Σ19(116) grain boundary in Mo (structure 2) with S at interstitial site 3
functional: r2SCAN (CP2K, on a learned potential's structure, f shell: True, mesh ang: 28, transmission mesh ang: 130)
specific resistance: 1.098 fΩ m²

Σ5 CSL boundary in Cu with a (210) boundary plane
functional: r2SCAN (our DFT code, on a learned potential's structure, transmission mesh ang: 130)
specific resistance: 0.138 fΩ m²

Σ9(114) boundary in copper with sulfur in interstice 1, carbon in interstice 3, the spacious host site vacant and sulfur occupying the crowded host site
functional: r2SCAN (our DFT code, on a learned potential's structure)
specific resistance: 1.233 fΩ m²

a Σ19(331) grain boundary in Cu with C in hole 2
functional: r2SCAN (CP2K, on a learned potential's structure, mesh ang: 27.5, transmission mesh ang: 130)
specific resistance: 0.626 fΩ m²

O-decorated (10-12) grain boundary of Ru (interstitial site no. 1)
functional: r2SCAN (CP2K, on a learned potential's structure, mesh ang: 28, transmission mesh ang: 130)
specific resistance: 0.73 fΩ m²

Cu Σ13(134) GB with a vacancy at the small-volume site and substitutional O at the large-volume site
functional: LDA (CP2K, on a learned potential's structure)
specific resistance: 0.726 fΩ m²

a Σ27(552) grain boundary in Mo, second form
functional: r2SCAN (CP2K, on a learned potential's structure, mesh ang: 28, transmission mesh ang: 130)
specific resistance: 0.841 fΩ m²

a (10-12) grain boundary in Ru
functional: LDA (CP2K, unrelaxed, basis: double-ζ polarised, grid ry: 600, mesh ang: 28, reach ang: 12, transmission mesh ang: 130)
specific resistance: 0.554 fΩ m²

S-segregated Σ5(210) boundary in Cu (interstitial position 1)
functional: LDA (CP2K, on a learned potential's structure)
specific resistance: 0.75 fΩ m²